Computed values

[GAM] FeNi5P [P4/mmm, #123], neutral nickel vacancy (11-fold site), 28-site supercell: density of states within about 0.4 eV of the Fermi level = 0.586 states/eV per atom, spin polarisation near the Fermi level = -34.23 %, net spin moment of the cell = 19.88 μB, largest spin moment on one atom = 3.256 μB
[HSE06] Cr2Si3Ti3 [P6_3/mcm, #193]: density of states within about 0.4 eV of the Fermi level = 0.431 states/eV per atom
[PBEsol] Al4Cu2Ni3Pt [P3m1, #156]: density of states within about 0.4 eV of the Fermi level = 0.487 states/eV per atom
[HSE06] Ag3Au2La3 [P-62m, #189]: density of states within about 0.4 eV of the Fermi level = 0.614 states/eV per atom
[rVV10+U] uranium oxytelluride [P4/nmm, #129], chlorine substitutional on oxygen, site fraction 1/8 (remark: doubtful): density of states within about 0.4 eV of the Fermi level = 0.226 states/eV per atom, spin polarisation near the Fermi level = 47.78 %
[optPBE-vdW] AgCuGeTe4Zn [I-4, #82], gold substitutional on silver, site fraction 1/4: density of states within about 0.4 eV of the Fermi level = 0.266 states/eV per atom
[r²SCAN] AlMo4Nb5 [P4/mmm, #123]: density of states within about 0.4 eV of the Fermi level = 0.627 states/eV per atom
[r²SCAN] CrTa7 [R-3m, #166], neutral tantalum vacancy (site 1 of 3), 32-site supercell: density of states within about 0.4 eV of the Fermi level = 1.133 states/eV per atom
[WC+SOC] BaNi3Zn2 [P6/mmm, #191], gallium substitutional on zinc, Ga doping level: 25%: density of states within about 0.4 eV of the Fermi level = 0.511 states/eV per atom
[HSE06] Zr2V3Cr [R-3m], Ti substituting for V, 1 in 12: density of states within about 0.4 eV of the Fermi level = 0.790 states/eV per atom
[r2SCAN+SOC] BaPdSn [P213], neutral Sn interstitial, 24-atom cell: density of states within about 0.4 eV of the Fermi level = 0.425 states/eV per atom
[HSE06] CHfRu3 [Pm-3m, #221]: density of states within about 0.4 eV of the Fermi level = 0.212 states/eV per atom